Relaxed structures from a DFT study of Si on C's site near the interface of SiO2 on 4H-SiC(1-100)

They can include metastable forms and reference structures, such as a clean host or a free molecule. Learned potentials proposed many of the starting structures, and made any amorphous part.

A periodic cell (C159H8O138Si225, charge +2), relaxed in HSE06:
530
Lattice="12.3112 10.0772 0 -12.3112 10.0772 0 -0.1149 0.7693 25.09" pbc="T T T"
C 4.578 7.195 0.107
Si -4.691 5.173 0.182
Si 4.516 5.275 0.155
C -4.55 7.075 0.197
C 7.752 7.073 0.185
C -7.713 7.193 0.159
C 1.48 7.185 0.229
H -9.281 10.028 0.183
H 3.022 10.037 0.171
Si -4.695 15.236 0.179
Si 4.518 15.362 0.176
Si 1.473 5.294 0.31
Si 1.474 15.371 0.325
C 1.481 17.26 0.252
Si -1.563 5.148 0.353
C -1.572 7.038 0.367
Si -1.568 15.21 0.363
C -1.57 17.104 0.383
Si 6.122 7.78 0.976
C -6.244 14.646 1.042
Si 3.021 2.784 1.121
C -3.16 4.551 1.132
Si -9.258 7.763 1.134
Si -6.152 7.766 1.052
Si 3.041 7.766 1.106
C 6.158 9.665 1.148
Si -6.223 12.755 1.131
Si 6.085 12.79 1.13
Si 3.018 12.87 1.124
C -3.168 14.615 1.136
C 6.068 14.666 1.053
Si -3.123 2.714 1.226
Si -0.018 2.651 1.166
C -0.013 4.536 1.179
C 3.032 4.68 1.182
Si -3.099 7.753 1.198
Si -0.037 7.762 1.178
Si 9.196 7.772 1.191
C -9.274 9.63 1.207
C -6.152 9.647 1.162
C -3.119 9.647 1.183
C -0.081 9.641 1.199
C 3.035 9.634 1.193
C 9.185 9.661 1.19
Si -0.022 12.725 1.168
Si -3.131 12.762 1.229
C -0.017 14.614 1.19
C 3.029 14.759 1.194
Si -0.031 17.842 1.198
C -0.083 19.717 1.209
C 1.526 2.088 2.038
Si -10.814 10.273 2.05
Si -7.721 10.275 2.025
Si 1.491 10.275 2.04
Si 4.581 10.294 2.006
Si 7.653 10.327 2.049
C -4.684 12.132 2.049
C -7.765 12.177 2.006
C 1.525 12.167 2.038
C 4.547 12.188 2.005
C -1.573 2.084 2.08
Si -4.65 10.244 2.082
Si -1.593 10.26 2.099
Si 10.722 10.271 2.104
C -1.574 12.157 2.081
C 7.625 12.197 2.056
C 6.083 7.112 2.76
Si -6.204 5.223 2.873
Si -3.131 5.217 2.915
Si -0.03 5.202 2.946
Si 6.102 5.195 2.852
Si 3.038 5.25 2.94
C -6.165 7.118 2.855
C -0.031 7.101 2.939
C 3.037 7.141 2.903
Si -3.14 15.259 2.922
C 3.047 17.217 2.924
C -3.104 7.108 2.95
Si -0.033 15.278 2.958
Si 3.04 15.333 2.952
C -3.118 17.177 2.981
C -0.039 17.18 2.958
Si 7.557 7.885 3.527
Si 4.569 7.767 3.745
Si -1.568 2.712 3.837
Si 1.512 2.706 3.816
C -4.668 4.603 3.803
C -1.583 4.595 3.818
C 1.512 4.598 3.84
C 4.584 4.604 3.8
Si -7.709 7.749 3.783
Si -4.648 7.73 3.811
Si -1.566 7.729 3.834
Si 1.499 7.751 3.811
C -10.814 9.637 3.83
C -7.72 9.635 3.806
C -4.644 9.616 3.846
C 1.496 9.638 3.82
C 4.587 9.649 3.796
C 7.655 9.702 3.816
Si -4.666 12.714 3.802
Si -7.744 12.776 3.794
Si -1.573 12.773 3.841
Si 1.507 12.788 3.817
Si 4.562 12.804 3.793
Si 7.651 12.802 3.825
C -4.678 14.59 3.757
C -1.59 14.671 3.829
C 1.507 14.677 3.849
C 4.582 14.687 3.808
Si 1.514 17.828 3.832
C -1.574 9.616 3.855
C 10.732 9.625 3.866
Si -1.561 17.822 3.865
Si -0.025 0.191 4.733
C -0.031 2.087 4.716
Si -6.191 10.243 4.707
Si -3.107 10.241 4.733
Si -9.262 10.258 4.702
Si -0.036 10.261 4.721
Si 3.035 10.274 4.69
Si 6.099 10.311 4.683
Si 9.215 10.282 4.739
C -6.206 12.134 4.687
C -3.112 12.137 4.719
C -9.269 12.156 4.701
C -0.031 12.159 4.715
C 3.042 12.165 4.7
C 6.105 12.183 4.688
C 9.197 12.169 4.72
C 4.558 7.117 5.546
Si -4.649 5.231 5.586
Si -1.573 5.228 5.595
Si 1.503 5.223 5.61
Si 4.585 5.2 5.578
C -7.706 7.124 5.573
C -4.64 7.118 5.59
C -1.566 7.115 5.607
C 1.497 7.118 5.595
Si 7.743 7.077 5.577
Si -4.639 14.985 5.585
Si -1.563 15.283 5.614
Si 1.511 15.304 5.622
Si 4.592 15.31 5.584
C -1.508 17.19 5.636
C 1.531 17.197 5.613
Si -3.094 2.72 6.496
Si -0.025 2.721 6.486
C -3.103 4.602 6.483
C -0.038 4.605 6.496
C 3.052 4.593 6.491
Si -9.236 7.741 6.489
Si -6.172 7.741 6.476
Si -3.103 7.739 6.493
Si -0.042 7.741 6.503
Si 2.998 7.755 6.485
C -9.261 9.626 6.481
C -6.178 9.625 6.483
C -3.093 9.624 6.506
C -0.026 9.624 6.494
C 3.046 9.639 6.473
C 6.118 9.705 6.478
C 9.259 9.714 6.537
Si -6.207 12.711 6.467
Si -3.074 12.717 6.51
Si -9.27 12.772 6.472
Si -0.031 12.778 6.49
Si 3.036 12.798 6.469
Si 6.126 12.802 6.46
C -6.227 14.59 6.476
C -3.062 14.589 6.512
C -0.033 14.669 6.509
C 3.056 14.681 6.498
C 6.124 14.679 6.466
Si 0.024 17.827 6.531
C -0.018 19.716 6.51
Si 5.835 7.913 6.583
Si -2.868 17.951 6.677
C -7.737 12.127 7.334
C 4.583 12.186 7.329
C -1.544 2.123 7.408
C 1.5 2.083 7.36
Si -7.723 10.241 7.362
Si -4.636 10.245 7.376
Si -1.552 10.248 7.404
Si -10.789 10.267 7.386
Si 1.497 10.269 7.378
Si 4.55 10.32 7.37
Si 7.691 10.297 7.392
Si 10.796 10.323 7.428
C -4.645 12.137 7.355
C -1.538 12.135 7.41
C 1.502 12.159 7.36
C 7.665 12.174 7.354
C -6.159 7.118 8.245
C 6.18 7.108 8.206
Si -6.181 15.269 8.22
Si 6.13 15.308 8.237
Si -3.096 5.233 8.266
Si -0.046 5.228 8.283
Si 3.055 5.216 8.278
C -3.094 7.122 8.268
C -0.033 7.12 8.285
C 3.066 7.118 8.258
Si -3.076 15.288 8.276
Si -0.035 15.301 8.295
Si 3.062 15.304 8.288
C -0.015 17.197 8.309
C 3.074 17.196 8.275
C -3.036 17.196 8.353
Si 1.494 2.699 9.131
C -4.648 4.601 9.098
C 1.496 4.591 9.146
C -7.707 9.611 9.127
C -4.623 9.63 9.146
C 4.605 9.623 9.11
C 7.691 9.64 9.143
Si -7.715 12.772 9.08
Si -4.64 12.776 9.12
Si 1.493 12.777 9.132
Si 4.598 12.798 9.089
Si 7.671 12.798 9.127
C -4.646 14.677 9.088
Si -1.547 2.73 9.198
C -1.577 4.616 9.216
C 4.615 4.595 9.157
Si -7.677 7.73 9.151
Si -4.629 7.746 9.156
Si -1.578 7.746 9.191
Si 1.507 7.747 9.158
Si 4.594 7.749 9.154
Si 7.71 7.764 9.167
C -10.798 9.634 9.163
C -1.546 9.631 9.18
C 1.509 9.631 9.151
C 10.777 9.648 9.191
Si -1.546 12.781 9.194
C -1.567 14.676 9.222
C 1.501 14.665 9.156
C 4.616 14.679 9.17
Si 1.537 17.824 9.171
Si -1.526 17.832 9.254
C -9.252 12.125 9.912
C 3.061 12.126 9.911
Si -9.239 10.227 10.018
Si 3.059 10.235 10.014
Si -6.174 10.262 9.994
Si -3.087 10.272 10.048
Si 6.139 10.275 9.996
C -6.195 12.148 9.952
C -3.108 12.157 10.017
C 6.116 12.152 9.953
C 9.204 12.164 10.019
C -0.004 2.105 10.113
Si -0.018 10.27 10.091
Si 9.235 10.285 10.057
C -0.003 12.172 10.112
Si -0.002 20.357 10.105
Si -4.655 5.238 10.847
Si -4.654 15.311 10.842
Si 1.488 5.235 10.917
C -7.634 7.115 10.933
C -4.621 7.135 10.935
C 1.526 7.127 10.926
C 4.683 7.112 10.911
C 7.69 7.136 10.932
Si 1.494 15.313 10.927
C 1.534 17.205 10.943
Si 4.658 5.213 10.974
Si -1.587 5.262 11.026
C -1.594 7.153 10.994
Si -1.578 15.332 11.036
Si 4.658 15.301 10.986
C -1.573 17.229 11.036
Si -9.266 12.778 11.61
Si 3.045 12.779 11.613
C 3.044 4.591 11.73
Si -6.236 12.752 11.707
Si 6.076 12.758 11.712
C 3.046 14.664 11.742
C -3.184 4.568 11.784
Si 3.113 7.7 11.765
Si -6.124 7.808 11.833
Si -0.026 7.765 11.81
Si 6.189 7.812 11.829
C -9.225 9.571 11.798
C 3.085 9.569 11.783
C -6.163 9.682 11.757
C -3.081 9.699 11.834
C 6.146 9.681 11.751
C 9.231 9.7 11.838
Si -3.093 12.763 11.791
Si 9.218 12.768 11.795
C -6.096 14.628 11.842
C -3.184 14.643 11.779
Si -0.003 17.843 11.841
Si 3.126 17.774 11.784
Si -0.002 2.758 11.931
C -0.036 4.653 11.926
Si -3.131 7.823 11.876
C -0.009 9.627 11.881
Si -0.002 12.829 11.931
C 6.216 14.628 11.851
C -0.031 14.726 11.936
Si -3.124 17.902 11.885
C -0.003 19.708 11.895
Si 4.601 10.282 12.646
C -7.787 12.173 12.583
C -4.699 12.201 12.627
C 4.524 12.168 12.583
C 7.612 12.202 12.63
C -1.567 2.092 12.713
C 1.626 2.058 12.655
Si -10.725 10.229 12.701
Si 1.578 10.222 12.69
Si -7.706 10.283 12.651
Si -4.653 10.334 12.668
Si 7.657 10.337 12.668
C 1.626 12.126 12.652
C -1.567 12.166 12.71
Si -1.542 10.294 12.794
Si 10.774 10.298 12.8
O -3.611 4.944 13.135
O -3.615 15.025 13.126
O 3.314 6.923 13.204
O 3.297 16.996 13.229
O -0.066 7.104 13.306
O -0.036 17.179 13.334
Si 3.002 5.337 13.438
O 6.387 7.508 13.449
O -5.916 7.508 13.456
O -3.334 7.57 13.501
Si -5.153 14.525 13.514
Si 7.16 14.527 13.52
Si 3.002 15.408 13.451
O -3.345 17.646 13.505
Si 0.09 5.511 13.617
Si 0.099 15.581 13.631
H -1.637 2.482 13.738
H -1.638 12.555 13.735
O 2.134 2.54 13.929
O 2.135 12.599 13.929
O -4.991 12.914 13.862
O 7.319 12.913 13.865
H 4.64 9.82 14.046
H -7.663 9.835 14.056
Si -8.537 12.86 14.121
Si 3.774 12.851 14.124
O 1.578 5.264 14.176
O -10.566 9.723 14.226
O -4.693 9.729 14.179
O 1.747 9.709 14.211
O 7.606 9.729 14.177
O 1.581 15.311 14.194
O 4.014 4.407 14.306
Si -4.647 8.103 14.334
Si 7.653 8.104 14.335
O 4.017 14.474 14.313
O -1.48 9.832 14.36
O 10.824 9.83 14.365
O -0.911 5.088 14.804
O -5.681 15.199 14.841
O -0.913 15.166 14.812
O -5.673 5.12 14.853
O -8.102 12.164 15.482
O 4.207 12.156 15.485
O 2.803 7.741 15.731
Si 1.772 8.999 15.663
O 2.797 17.821 15.748
Si 1.771 19.082 15.674
O -4.65 7.828 15.922
O 7.651 7.83 15.922
O 0.245 8.531 15.95
Si -1.117 9.417 15.893
Si -1.122 19.492 15.897
O 0.243 18.613 15.958
O -1.284 3.097 16.447
Si -0.966 4.681 16.371
Si -0.961 14.759 16.379
Si -6.198 15.239 16.372
Si 6.111 15.24 16.379
O -7.237 6.407 16.46
O 5.082 6.409 16.454
O -1.28 13.175 16.454
O -2.351 8.684 16.599
O -2.354 18.75 16.597
O 2.298 10.096 16.742
Si -8.322 7.526 16.839
Si 3.992 7.524 16.826
O -10.016 10.1 16.755
O -0.788 10.7 16.793
O 11.507 10.698 16.8
Si -8.102 12.913 16.92
Si 4.212 12.91 16.921
O -6.818 13.866 16.954
O 5.496 13.86 16.953
O 2.961 3.844 17.096
O 0.46 4.924 17.132
O -2.177 5.447 17.092
O -7.68 9.021 17.096
O 4.633 9.019 17.087
O 2.967 13.921 17.105
O 0.467 15.002 17.137
O -2.167 15.528 17.106
O -4.879 5.274 17.248
Si -3.799 8.356 17.238
Si 8.508 8.354 17.236
O -4.867 15.341 17.226
Si -0.615 2.037 17.469
Si -0.607 12.113 17.471
O 0.934 2.422 17.713
Si -8.708 10.148 17.723
Si 3.604 10.144 17.714
O 0.941 12.499 17.717
Si 1.538 3.919 17.835
Si 1.543 13.997 17.842
O -8.113 11.643 17.926
O 4.199 11.638 17.926
Si -3.509 5.534 18.006
O -4.534 9.636 17.962
O 7.784 9.641 17.957
Si -3.509 15.608 18.004
O 3.249 7.105 18.207
O 3.253 17.187 18.225
O -3.628 7.142 18.331
O -3.642 17.216 18.33
O -1.282 2.146 18.927
O -1.276 12.221 18.928
O -3.435 4.371 19.15
O -3.444 14.445 19.148
O -9.112 9.601 19.194
O 3.199 9.594 19.183
O 1.809 4.328 19.371
O 1.81 14.407 19.379
Si 3.331 8.015 19.545
Si -4.306 10.207 19.497
Si 8.009 10.212 19.492
Si -8.979 8.024 19.561
O -2.736 9.797 19.633
O 9.576 9.792 19.639
O -4.437 11.866 19.779
O 7.878 11.869 19.777
O 4.81 7.76 20.136
O -7.505 7.772 20.16
O -0.62 8.175 20.344
Si -3.767 13.327 20.307
Si 8.546 13.332 20.309
O -0.618 18.252 20.357
Si -1.043 2.173 20.527
O 2.08 7.622 20.461
O -5.312 9.32 20.468
O 7 9.32 20.456
Si -1.041 12.248 20.529
O 2.08 17.711 20.478
Si -1.646 9.384 20.744
Si -1.642 19.463 20.748
Si 1.197 4.343 20.862
Si 1.198 14.422 20.87
O 0.182 3.097 21.012
O 0.394 5.747 21.046
Si 6.1 8.074 21.047
O -0.79 10.732 21.049
O 0.182 13.175 21.017
O -2.421 2.798 21.091
Si 0.607 7.354 21.054
Si -6.211 8.074 21.068
O 11.522 10.735 21.05
O -2.42 12.876 21.088
O 0.396 15.827 21.057
Si 0.61 17.434 21.071
O -5.383 6.687 21.252
O 6.93 6.691 21.251
O -4.539 14.263 21.43
O 7.772 14.263 21.433
O 2.42 4.141 21.943
O -2.631 8.973 21.951
O 9.691 8.976 21.963
O 2.42 14.226 21.953
Si -4.522 5.649 22.161
Si -4.522 15.723 22.154
O -3.083 6.424 22.366
O -3.081 16.501 22.365
O -6.829 8.352 22.532
O 5.473 8.369 22.504
O 0.612 7.898 22.567
O 0.606 17.975 22.587
Si -2.942 7.891 23.07
O -9.388 8.967 23.134
O 2.909 9.001 23.099
Si -2.946 17.965 23.068
Si 2.728 4.499 23.485
Si 2.728 14.589 23.494
Si 1.385 8.8 23.631
Si -7.847 8.931 23.614
Si 4.447 8.949 23.575
O 4.081 5.405 23.75
O -5.008 5.468 23.716
O -11.553 10.301 23.706
O 0.749 10.309 23.693
O -7.359 10.494 23.75
O 4.954 10.507 23.735
O -5.005 15.546 23.71
Si 1.395 18.868 23.652
O 4.076 15.498 23.765
O 1.451 5.417 23.91
O -4.31 8.246 23.92
O 7.994 8.244 23.915
O -1.827 10.948 23.903
O 10.488 10.946 23.91
O -4.674 10.979 23.874
O 7.64 10.988 23.871
O 1.445 15.498 23.923
H -1.624 5.494 24.036
H -1.629 15.577 24.04
O -1.67 8.117 24.057
O -1.696 18.204 24.087
Si 6.157 11.214 24.54
Si -0.333 1.038 24.577
O 2.845 3.261 24.571
Si -0.341 11.119 24.57
Si -6.15 11.19 24.557
Si -3.25 11.282 24.607
Si 9.066 11.295 24.601
O 2.847 13.345 24.575
O -6.368 12.797 24.747
O 5.948 12.817 24.747
O -0.1 2.653 24.783
O -0.104 12.735 24.782
O -3.231 12.904 24.82
O 9.08 12.91 24.823
